Formula  Symmetry  Theory  Remark  K/G  Longitudinal speed of sound [km s⁻¹]  Transverse sound velocity [km s⁻¹]  Average elastic wave velocity v$_{m}$ [km s⁻¹]  Debye temperature θ$_{D}$ [K]  Glass limit of κ$_{lat}$ [W/(m K)]
ZrV$_{4}$Mo$_{5}$  P4/mmm, no. 123  DFT (r2SCAN)  metallic, and in good metals electrons carry most of the heat  5.00  5.59  2.22  2.52  303  0.91